We ran r2SCAN on r2SCAN+rVV10 geometries on a Cl atom (bonded to Si of the surface) of the adsorbed product of the step HfCl4 → HfCl3* + Cl* on siloxane-bridged bare (0001) termination of α-quartz SiO₂ (coverage 0.70 per nm²) (remark: the product may have lower forms) and found that its Q_Bader of Cl (ground state) is -0.72 e, its Bader atomic charge q(Cl) in the core-hole final state, hole charge counted is 0.02 e and its ΔN_Bader of the adsorbate (core-hole state minus ground state, overestimates charge transfer) is 0.21.

We ran r2SCAN on r2SCAN+rVV10 geometries on a Cl atom (bonded to B; one of 2 alike) of intact adsorbed BCl3 on fluorinated monoclinic HfO2(001), with 7.6 bridging F per nm² (coverage 0.95 per nm²) (remark: one of several forms of this termination; the surface is metastable, as it has a lower form; partly dissociated, with a bond stretched by over 18%) and found that its Q_Bader of Cl (ground state) is -0.70 e, its Bader atomic charge q(Cl) in the core-hole final state, hole charge counted is 0.05 e and its ΔN_Bader of the adsorbate (core-hole state minus ground state, overestimates charge transfer) is 0.13.

We ran r2SCAN on r2SCAN+rVV10 geometries on a Cl atom (bonded to 2 In of the surface) of reacted HfCl4 (split into Cl3Hf (on In and O) and Cl (on In)) on In₂O₃(111) (bixbyite, clean surface) (coverage 0.56 per nm²) (remark: other products may be lower) and found that its Q_Bader of Cl (ground state) is -0.65 e, its Bader atomic charge q(Cl) in the core-hole final state, hole charge counted is 0.03 e and its ΔN_Bader of the adsorbate (core-hole state minus ground state, overestimates charge transfer) is 0.27.